First-principles data

## Ti2ZnO (Cmcm), (001) surface, 8.2 Å film
HSE06 hybrid DFT results
near-Fermi-level density of states (DOS, window half-width ≈ 0.2 eV): 0.410 states/eV per atom

## Ba-Pd-In compound BaPdIn (P-62m), (10-10) facet, 20.1 Å thick film
HSE06 hybrid DFT results
near-Fermi-level density of states (DOS, window half-width ≈ 0.2 eV): 0.423 states/eV per atom

## Pt2Au3 (R-3m)
HSE06 hybrid DFT results
near-Fermi-level density of states (DOS, window half-width ≈ 0.2 eV): 0.358 states/eV per atom

## Ti-Fe-Ni compound Ti4FeNi (P4/mmm)
r2SCAN+rVV10 results
near-Fermi-level density of states (DOS, window half-width ≈ 0.2 eV): 0.812 states/eV per atom

## scandium copper germanide (Sc2CuGe2) (C2/m)
DFT (PBEsol) results
near-Fermi-level density of states (DOS, window half-width ≈ 0.2 eV): 0.617 states/eV per atom
shear modulus (VRH average): 65.71 GPa
polycrystalline Young's modulus (Hill): 163.9 GPa
Poisson's ratio (Voigt–Reuss–Hill average): 0.247
polycrystalline P-wave velocity: 5.784 km s⁻¹
polycrystalline shear wave velocity: 3.353 km s⁻¹

## Hf-Zn-Sn compound Hf6ZnSn2, (10-10) thin film, film thickness ~13 Å, plane indexed on the ordered lattice
DFT-LDA results
remark: doubtful: the average over energy may be far from the value at the Fermi level itself, and can even change the other way
near-Fermi-level density of states (DOS, window half-width ≈ 0.2 eV): 1.068 states/eV per atom

## Sc-Ti-In compound Sc5TiIn6 (Immm), (0 0 1) facet, 19.9 Å thick film
DFT (PBEsol) results
near-Fermi-level density of states (DOS, window half-width ≈ 0.2 eV): 0.829 states/eV per atom
spin polarization near the Fermi level: 15.26 %
largest on-site spin moment: 1.149 μ_B

## SmScSi (I4/mmm)
r2SCAN meta-GGA results
near-Fermi-level density of states (DOS, window half-width ≈ 0.2 eV): 1.495 states/eV per atom
spin polarization near the Fermi level: 85.86 %
largest on-site spin moment: 5.379 μ_B

## Co-Ag-Al compound CoAgAl2 (I-4m2), (1 0 0) facet, 9.1 Å thick film
DFT (PBEsol) results
remark: doubtful
near-Fermi-level density of states (DOS, window half-width ≈ 0.2 eV): 0.620 states/eV per atom

## Sr4Sb2N (I4/mmm), (1 0 0) facet, 5.0 Å thick film
HISS results
remark: doubtful
near-Fermi-level density of states (DOS, window half-width ≈ 0.2 eV): 0.737 states/eV per atom

## Fe-Pt-Ni compound FePt2Ni8, (100) thin film, film thickness ~12 Å, plane indexed on the ordered lattice, Co replacing the outermost Pt atoms
r2SCAN meta-GGA results
near-Fermi-level density of states (DOS, window half-width ≈ 0.2 eV): 0.913 states/eV per atom
spin polarization near the Fermi level: -63.86 %
largest on-site spin moment: 3.093 μ_B

## Rh-Pd compound Rh4Pd, (001) thin film, thickness ≈ 14 Å, indexed as {110} in the underlying cubic cell
r2SCAN meta-GGA results
near-Fermi-level density of states (DOS, window half-width ≈ 0.2 eV): 1.629 states/eV per atom

## Sc-Ru-Ag compound Sc3RuAg2 (P4/mmm)
r2SCAN meta-GGA results
near-Fermi-level density of states (DOS, window half-width ≈ 0.2 eV): 0.641 states/eV per atom

## calcium platinum phosphide (CaPtP) (P63/mmc), (11-20) facet, 4.0 Å thick film
DFT (PBEsol) results
near-Fermi-level density of states (DOS, window half-width ≈ 0.2 eV): 0.800 states/eV per atom

## Hf-Ti-Ga compound HfTi2Ga2 (P4/mbm), (1 0 0) facet, 14.4 Å thick film
HISS results
near-Fermi-level density of states (DOS, window half-width ≈ 0.2 eV): 0.712 states/eV per atom

## Nb-Mo compound NbMo3 (Fm-3m)
r2SCAN-L results
near-Fermi-level density of states (DOS, window half-width ≈ 0.2 eV): 0.540 states/eV per atom
mean Fermi velocity ⟨v_F⟩: 6.695 10⁵ m/s